Ge(001)-(2×1):H, reaction SiCl2(g) + H* → SiHCl2* (insertion in a surface bond) at a surface Sn atom next to Ge, lateral cell area of 2.56 nm²; HSE06-D3(BJ)//r2SCAN+rVV10 (remark: not checked against measurements); adsorption energy before reaction (negative if bound): -0.95 eV; reaction energy (from the separated reactants to the product): -2.34 eV
α-AlF3(01-12) at its fivefold site, ligand transfer F* + SiHCl(CH3)2 → Cl* + SiHF(CH3)2, which hands Cl to a top Al atom (originally bonded to 5 F), 1.92 nm² cell; r2SCAN+rVV10 (remark: not checked against measurements); adsorption energy before reaction (negative if bound): -1.11 eV; reaction energy (from the separated reactants to the adsorbed products, before desorption): -0.95 eV